[Cr(H2O)6]³⁺ + C10H12N2O8⁴⁻ ⇌ [Cr(C10H12N2O8)]⁻ + 6 H2O (aq), ligand, in any protonation state: ethylenediaminetetraacetate by ωB97M-V/SMD//B3LYP-D4 with 12 explicit outer waters (remark: this method missed its lab check; the method's mean absolute error on like measurements is 2.5 log units) → binding constant expressed as log10 K at 25 °C 36.6, standard-state reaction Gibbs free energy (25 °C) -209.1 kJ mol⁻¹
the aqueous equilibrium [Bi(CH3N5)(OH)(H2O)5]²⁺ + CH2N5⁻ ⇌ [Bi(CH3N5)2(OH)2(H2O)]⁺ + 3 H2O, ligand, in any protonation state: 5-aminotetrazolate by PBE0-D3(BJ)/SMD//B3LYP-D4 with no outer waters (remark: the same calculation in ωB97M-V/SMD missed its lab check; the method's mean absolute error on like measurements is 10.0 log units) → binding constant expressed as log10 K at 25 °C 10.5
complex formation step C6H15NO3 + [Al(H2O)6]³⁺ ⇌ [Al(C6H15NO3)(H2O)5]³⁺ + H2O in aqueous medium, ligand, in any protonation state: triethanolamine by r2SCAN-D4/SMD//B3LYP-D4 with no outer waters (remark: the same calculation in ωB97M-V/SMD missed its lab check; the method's mean absolute error on like measurements is 10.1 log units) → binding constant expressed as log10 K at 25 °C 14.2
aqueous-phase reaction [Cu(C2H8N2)2(H2O)2]²⁺ + C2H8N2 → [Cu(C2H8N2)3]²⁺ + 2 H2O, ligand, in any protonation state: ethylenediamine by ωB97M-V/SMD//B3LYP-D4 with no outer waters (remark: this method missed its lab check; the method's mean absolute error on like measurements is 9.3 log units) → binding constant expressed as log10 K at 25 °C 1.9, standard-state reaction Gibbs free energy (25 °C) -10.8 kJ mol⁻¹